According to scalar-relativistic r2SCAN, a two-atom system of uncharged Cl and V in free space (lowest electronic state found, relative to the separate atoms) (remark: not checked against measurements; r2SCAN's free V atom has a configuration that isn't the lowest in CCSD(T)) has a pair potential V(r) at r = 0.8 Å of 182.6 eV, a pair potential V(r) at r = 0.9 Å of 110.6 eV, a pair potential V(r) at r = 1 Å of 69.49 eV, a pair potential V(r) at r = 1.1 Å of 45.68 eV, a pair potential V(r) at r = 1.2 Å of 29.28 eV and a pair potential V(r) at r = 1.3 Å of 18.06 eV.
According to scalar-relativistic MP2, a two-atom system of uncharged P and V in free space (lowest electronic state found, relative to the separate atoms) (remark: not checked against measurements) has a pair potential V(r) at r = 0.15 Å of 11775.4 eV, a pair potential V(r) at r = 0.2 Å of 6743.9 eV, a pair potential V(r) at r = 0.25 Å of 4306.0 eV, a pair potential V(r) at r = 0.3 Å of 2894.2 eV, a pair potential V(r) at r = 0.35 Å of 1965.8 eV and a pair potential V(r) at r = 0.4 Å of 1378.9 eV.
According to scalar-relativistic LDA, an isolated pair of neutral B and Sb atoms (lowest electronic state found, relative to the separate atoms) (remark: not checked against measurements) has a pair potential V(r) at r = 0.125 Å of 11566.6 eV, a pair potential V(r) at r = 0.15 Å of 8429.9 eV, a pair potential V(r) at r = 0.2 Å of 4955.6 eV, a pair potential V(r) at r = 0.25 Å of 3110.0 eV, a pair potential V(r) at r = 0.3 Å of 2043.8 eV and a pair potential V(r) at r = 0.35 Å of 1406.9 eV.
At the scalar-relativistic LDA level, an isolated pair of neutral Si and Ba atoms (lowest electronic state found, relative to the separate atoms) (remark: not checked against measurements) shows a pair potential V(r) at r = 0.6 Å of 828.7 eV, a pair potential V(r) at r = 0.7 Å of 500.8 eV, a pair potential V(r) at r = 0.8 Å of 315.8 eV, a pair potential V(r) at r = 0.9 Å of 211.1 eV, a pair potential V(r) at r = 1 Å of 147.3 eV and a pair potential V(r) at r = 1.1 Å of 103.9 eV.
According to scalar-relativistic Hartree-Fock, a two-atom system of uncharged K and Lu in free space (lowest electronic state found, relative to the separate atoms) (remark: not checked against measurements) has a pair potential V(r) at r = 0.3 Å of 7809.3 eV, a pair potential V(r) at r = 0.35 Å of 5201.5 eV, a pair potential V(r) at r = 0.4 Å of 3586.5 eV, a pair potential V(r) at r = 0.45 Å of 2509.8 eV, a pair potential V(r) at r = 0.5 Å of 1788.6 eV and a pair potential V(r) at r = 0.6 Å of 976.9 eV.
At the scalar-relativistic r2SCAN level, a two-atom system of uncharged Kr and Bi in free space (lowest electronic state found, relative to the separate atoms) (remark: not checked against measurements; lacks spin-orbit coupling, which matters here) shows a pair potential V(r) at r = 1.8 Å of 15.12 eV, a pair potential V(r) at r = 2 Å of 7.819 eV, a pair potential V(r) at r = 2.2 Å of 4.271 eV, a pair potential V(r) at r = 2.4 Å of 2.595 eV, a pair potential V(r) at r = 2.6 Å of 1.769 eV and a pair potential V(r) at r = 2.8 Å of 0.981 eV.
At the scalar-relativistic r2SCAN level, a two-atom system of uncharged Sn and Cs in free space (lowest electronic state found, relative to the separate atoms) (remark: not checked against measurements) shows a pair potential V(r) at r = 0.35 Å of 9861.3 eV, a pair potential V(r) at r = 0.4 Å of 6911.7 eV, a pair potential V(r) at r = 0.45 Å of 4976.3 eV, a pair potential V(r) at r = 0.5 Å of 3673.6 eV, a pair potential V(r) at r = 0.6 Å of 2055.5 eV and a pair potential V(r) at r = 0.7 Å of 1220.4 eV.
According to scalar-relativistic CCSD(T), a homonuclear pair of neutral copper atoms in isolation (lowest electronic state found, relative to the separate atoms) (remark: not checked against measurements) has a pair potential V(r) at r = 0.9 Å of 146.1 eV, a pair potential V(r) at r = 1 Å of 88.63 eV, a pair potential V(r) at r = 1.1 Å of 54.40 eV, a pair potential V(r) at r = 1.4 Å of 11.27 eV, a pair potential V(r) at r = 1.5 Å of 6.023 eV and a pair potential V(r) at r = 1.6 Å of 2.735 eV.
At the scalar-relativistic ωB97M-V level, a two-atom system of uncharged Mo and Cs in free space (lowest electronic state found, relative to the separate atoms) (remark: not checked against measurements) shows a pair potential V(r) at r = 0.8 Å of 654.8 eV, a pair potential V(r) at r = 0.9 Å of 419.4 eV, a pair potential V(r) at r = 1 Å of 276.8 eV, a pair potential V(r) at r = 1.1 Å of 184.9 eV, a pair potential V(r) at r = 1.2 Å of 124.6 eV and a pair potential V(r) at r = 1.3 Å of 84.77 eV.
At the scalar-relativistic Hartree-Fock level, an isolated pair of neutral Co and Sb atoms (lowest electronic state found, relative to the separate atoms) (remark: not checked against measurements) shows a pair potential V(r) at r = 2.2 Å of 1.540 eV.
According to scalar-relativistic LDA, a two-atom system of uncharged Zn and As in free space (lowest electronic state found, relative to the separate atoms) (remark: not checked against measurements) has a pair potential V(r) at r = 0.6 Å of 861.5 eV, a pair potential V(r) at r = 0.7 Å of 502.9 eV, a pair potential V(r) at r = 0.8 Å of 292.6 eV, a pair potential V(r) at r = 0.9 Å of 168.7 eV, a pair potential V(r) at r = 1 Å of 100.5 eV and a pair potential V(r) at r = 1.1 Å of 61.75 eV.
At the scalar-relativistic Hartree-Fock level, a two-atom system of uncharged Co and La in free space (lowest electronic state found, relative to the separate atoms) (remark: not checked against measurements) shows a pair potential V(r) at r = 1.3 Å of 35.42 eV, a pair potential V(r) at r = 1.4 Å of 23.27 eV, a pair potential V(r) at r = 1.5 Å of 15.90 eV, a pair potential V(r) at r = 1.6 Å of 11.56 eV, a pair potential V(r) at r = 1.8 Å of 7.149 eV and a pair potential V(r) at r = 2 Å of 4.413 eV.
According to scalar-relativistic Hartree-Fock, a two-atom system of uncharged Be and Pt in free space (lowest electronic state found, relative to the separate atoms) (remark: not checked against measurements) has a pair potential V(r) at r = 0.45 Å of 685.3 eV, a pair potential V(r) at r = 0.5 Å of 500.9 eV and a pair potential V(r) at r = 0.6 Å of 283.1 eV.
According to scalar-relativistic r2SCAN, a two-atom system of uncharged Pd and Sn in free space (lowest electronic state found, relative to the separate atoms) (remark: not checked against measurements) has a pair potential V(r) at r = 0.35 Å of 8813.3 eV, a pair potential V(r) at r = 0.4 Å of 6076.7 eV, a pair potential V(r) at r = 0.45 Å of 4387.8 eV, a pair potential V(r) at r = 0.5 Å of 3266.1 eV, a pair potential V(r) at r = 0.6 Å of 1862.4 eV and a pair potential V(r) at r = 0.7 Å of 1065.8 eV.
At the scalar-relativistic CCSD(T) level, a two-atom system of uncharged Se and Ta in free space (lowest electronic state found, relative to the separate atoms) (remark: not checked against measurements; lacks spin-orbit coupling, which matters here) shows a pair potential V(r) at r = 1 Å of 192.5 eV, a pair potential V(r) at r = 1.1 Å of 122.7 eV, a pair potential V(r) at r = 1.2 Å of 79.27 eV, a pair potential V(r) at r = 1.3 Å of 50.61 eV, a pair potential V(r) at r = 1.4 Å of 31.77 eV and a pair potential V(r) at r = 1.5 Å of 18.51 eV.
According to scalar-relativistic r2SCAN, an isolated pair of neutral F and Fe atoms (lowest electronic state found, relative to the separate atoms) (remark: not checked against measurements) has a pair potential V(r) at r = 0.4 Å of 941.7 eV, a pair potential V(r) at r = 0.45 Å of 652.9 eV, a pair potential V(r) at r = 0.5 Å of 459.0 eV, a pair potential V(r) at r = 0.6 Å of 239.2 eV, a pair potential V(r) at r = 0.7 Å of 134.1 eV and a pair potential V(r) at r = 0.8 Å of 79.55 eV.